Simulation summary

triclinic Cu₂HgS₂SeSiTe (space group P1, #1) by optPBE-vdW (remark: doubtful: the gap is so narrow that the bands may be inverted) => electron effective mass 0.07 m_0
monoclinic AlKS₂ (space group C2, #5) by r2SCAN meta-GGA => electron effective mass 0.40 m_0
tetragonal dilithium cyanamide (Li₂CN₂) (space group I4/mmm, #139), +1% biaxial strain in (001), no Poisson relaxation by optB88-vdW => electron effective mass 0.84 m_0
orthorhombic AsCs₂Tl (space group Amm2, #38) by HSE06 hybrid DFT => electron effective mass 0.61 m_0
monoclinic Cl₂H₄MnO₂ (space group C2/m, #12) by DFT (PBEsol) (remark: not the ground state; doubtful) => electron effective mass 2.23 m_0
triclinic C₁₀H₁₄MgN₄O₈ (space group P-1, #2) by OFR2 (remark: doubtful) => electron effective mass 2.62 m_0
trigonal Ba₃HfMn₂O₉ (space group P3m1, #156) by r2SCAN meta-GGA (remark: doubtful) => electron effective mass 0.60 m_0
tetragonal Cu₂S₄SiSr (space group P-42c, #112) by DFT (PBEsol) (remark: doubtful) => electron effective mass 0.41 m_0
C10H10Cl2ZnN6O2 (space group P-1), on the lattice of C10H10Cl2HgN6O2 by rVV10 (remark: doubtful) => electron effective mass 4.96 m_0
rhombohedral IrKS₂ (space group R-3m, #166) by optB88-vdW => electron effective mass 0.41 m_0
tetragonal AlBaFO₄Sr₂ (space group I4/mcm, #140), biaxial ε∥ = -2.4%, (110) plane by PBEsol+D3(BJ) => electron effective mass 1.18 m_0
monoclinic Al₅As₂Sb₃ (space group C2, #5) by HSE06 hybrid DFT (remark: doubtful) => electron effective mass 0.33 m_0
CaCdNb4O12 (space group C2/m), -1.5% uniaxial strain along [010], other dimensions held by r2SCAN meta-GGA => electron effective mass 1.53 m_0
rhombohedral O₆SbYZn₂ (space group R3, #146) by r2SCAN meta-GGA => electron effective mass 0.32 m_0
InGaS2 (space group P3m1) by rev-vdW-DF2 => electron effective mass 0.15 m_0
rhombohedral O₈Sb₂Sr₃ (space group R-3m, #166), biaxial ε∥ = +1%, (0001) plane by DFT (PBEsol) => electron effective mass 0.36 m_0
Cu2Ga2Se2TeS (space group P1) by DFT (PBEsol) => electron effective mass 0.05 m_0
CsMg3ZnPAs2 (space group Pmm2), -1% biaxial strain in the (010) plane by HSE06 hybrid DFT => electron effective mass 0.32 m_0
tetragonal cadmium orthogermanate (Cd₂GeO₄) (space group I4/mmm, #139) by r2SCAN meta-GGA => electron effective mass 0.19 m_0; vs observed: Cd2GeO4 (amorphous): electron mass 0.33 m_e
monoclinic Br₄GePb (space group P2/m, #10) by r2SCAN+rVV10+SOC => electron effective mass 0.41 m_0
monoclinic Br₂HfI₄In₂ (space group C2/m, #12), +3% biaxial strain in (100), no Poisson relaxation by r2SCAN meta-GGA => electron effective mass 1.14 m_0
rhombohedral Bi₂Ge₃Te₆ (space group R-3m, #166) by vdW-DF3-opt2 => electron effective mass 0.10 m_0
monoclinic AgAuGeO₂ (space group C2/c, #15) by r2SCAN meta-GGA (remark: doubtful) => electron effective mass 0.36 m_0
tetragonal As₃Be₄Cs (space group P4/mmm, #123) by r2SCAN+D4 => electron effective mass 0.36 m_0